MoTa6 in C2/m
functional: SevenNet-0 (machine-learned potential)
volume: 18 Å³/atom